DFT results

Calculations on ordered CsCd0.5Zn0.5P (Ibam) with r2SCAN+rVV10 yield a mh* along a of 0.44 m_e, a mh* along c of 0.48 m_e and a mh* along b of 18 m_e. Calculations on Sc4GeTeSe2 (P2/m) with DFT-r2SCAN yield an elastic constant C44 of 60.8 GPa, an elastic constant C55 of 58.9 GPa, an elastic constant C66 of 51.2 GPa, an elastic constant C15 of -14.2 GPa, an elastic constant C25 of 15.9 GPa and an elastic constant C35 of 3.2 GPa. Calculations on MnAl2Te4 (I-4) with r2SCAN+rVV10 yield a G of 17.7 GPa, a Young modulus of 45.0 GPa, a Poisson's coefficient ν of 0.27, a ρ_calc of 4.67 g/cm3, a bulk modulus (K) of 33.0 GPa and a universal anisotropy of 0.93. Calculations on Pd8Zn2Si (Immm) with DFT-r2SCAN yield a per-atom electron population of the occupied Pd(4d) states of 9.4, an EF-referenced center of mass of the occupied Pd 4d partial DOS of -2.71 eV, a per-atom electron population of the occupied Zn(3d) states of 10, an EF-referenced center of mass of the occupied Zn 3d partial DOS of -6.97 eV, a per-atom electron population of the occupied Si(3p) states of 2.6 and an EF-referenced center of mass of the occupied Si 3p partial DOS of -4.44 eV. With DFT-r2SCAN, we obtain for La4InSnN (Cmcm) a per-atom electron population of the occupied In(5p) states of 2.3, an EF-referenced center of mass of the occupied In 5p partial DOS of -1.00 eV, a per-atom electron population of the occupied Sn(5s) states of 1.4, an EF-referenced center of mass of the occupied Sn 5s partial DOS of -7.00 eV, a per-atom electron population of the occupied Sn(5p) states of 3.1 and an EF-referenced center of mass of the occupied Sn 5p partial DOS of -1.61 eV. Calculations on InPSe2S2 (P1) with r2SCAN+rVV10 yield a valence-band separation Ev1 − Ev2 of 0.42 eV. With r2SCAN+U, we obtain for Ce6OsBr10 (P-1) a per-atom electron population of the occupied Ce(5d) states of 1.8, a cerium 5d band centre (filled states only, valence band top at zero) of -3.30 eV, a per-atom electron population of the occupied Ce(4f) states of 1.2, a cerium 4f band centre (filled states only, valence band top at zero) of -1.36 eV, a per-atom electron population of the occupied Os(5d) states of 6.8 and an osmium 5d band centre (filled states only, valence band top at zero) of -2.31 eV. With DFT-r2SCAN, we obtain for Zr8O3N2 (C2/m) a formation energy from the elements of -1.9 eV per atom. Calculations on potassium europium double molybdate (KEuMo2O8) (P-1) with r2SCAN shifted to the HSE06 gap yield an energy at which direct absorption first reaches 1 per micrometre of 2.96 eV, a theoretical absorption threshold measured from the band-gap energy of 0.00 eV, an energy at which direct absorption first reaches 10 per micrometre of 3.29 eV, a direct contribution to the absorption coefficient at 589 nm of 0.00 per μm and a theoretical maximum power conversion efficiency of a 0.5 μm thick solar cell from direct absorption of 5.0 %. Calculations on Y2NpPuO8 (P-1) with r2SCAN+U yield a formation energy from the elements of -3.6 eV per atom. Calculations on V2Pt9Al (P4/mmm) with DFT-r2SCAN yield an average Bader charge of V of 1.43 e, an average Bader charge of Pt of -0.55 e and an average Bader charge of Al of 2.13 e. With DFT-r2SCAN, we obtain for Sc2Cu3Au (P4mm) a real part of the dielectric function at 633 nm of 8.2 and an imaginary part of the dielectric constant at a wavelength of 633 nm of 15. With r2SCAN+U, we obtain for VOF2 (P1) an average Bader volume per V atom of 7.0 Å3, an average Bader volume per O atom of 14.9 Å3 and an average Bader volume per F atom of 13.7 Å3. With DFT-r2SCAN, we obtain for SrLaAgAu (Amm2) an elastic constant C11 of 72.7 GPa, an elastic constant C12 of 42.4 GPa, an elastic constant C13 of 42.4 GPa, an elastic constant C22 of 62.0 GPa, an elastic constant C23 of 32.7 GPa and an elastic constant C33 of 63.3 GPa. Calculations on steedeite (NaMn2H2Si3BO11) with r2SCAN+U yield a volume of 11 Å³/atom. Calculations on LaEuTe4 (P4mm) with r2SCAN+rVV10 yield a ρλ figure of merit along the worst transport axis of 233 ×10⁻¹⁶ Ω m² and a charge-current spin polarization Pj of -35 %. Calculations on LaNi4Zn2 (I4/mmm) with DFT-r2SCAN yield a dNN(Ni–Ni) of 2.40 angstrom, a dNN(Zn–Zn) of 2.54 angstrom and a dNN(La–Ni) of 2.72 angstrom. With r2SCAN+rVV10, we obtain for SrBi2O(BO3)2 (P63/m) an electron band mass of 2.40 m_e. With r2SCAN+rVV10, we obtain for Fr2MnTe2S6 (P-3c1) a per-atom electron population of the occupied Mn(3d) states of 5.3, a manganese 3d band centre (filled states only, valence band top at zero) of -2.60 eV, a per-atom electron population of the occupied Te(5s) states of 1.8, a tellurium 5s band centre (filled states only, valence band top at zero) of -12.60 eV, a per-atom electron population of the occupied Te(5p) states of 3.2 and a per-atom electron population of the occupied S(3p) states of 4.8. Calculations on TiFe4Al8 (I4/mmm) with DFT-r2SCAN yield an average Bader volume per Ti atom of 12.3 Å3, an average Bader volume per Fe atom of 22.3 Å3 and an average Bader volume per Al atom of 9.8 Å3. Calculations on Nb2AuAl (P4/mmm) with DFT-r2SCAN yield an average Bader volume per Nb atom of 15.8 Å3, an average Bader volume per Au atom of 24.8 Å3 and an average Bader volume per Al atom of 11.3 Å3. With DFT-r2SCAN, we obtain for Cd2InPaO6 (R3) a valence-band separation Ev1 − Ev2 of 0.27 eV. With r2SCAN+rVV10, we obtain for SrLaAgSe2S (Cmcm) a selenium 4p band centre (filled states only, valence band top at zero) of -1.73 eV, a per-atom electron population of the occupied S(3p) states of 5.0 and a sulfur 3p band centre (filled states only, valence band top at zero) of -2.55 eV. With DFT-r2SCAN, we obtain for TaMnPt2 (I4/mmm) a volume of 15 Å³/atom.